First-principles data

Calculations on the isolated neutral Ca–Xe diatomic system (lowest electronic state found, unrestricted calculation) with scalar-relativistic Hartree-Fock (remark: unlike r2SCAN's) yield a net number of unpaired electrons at 1.3 Å of 2.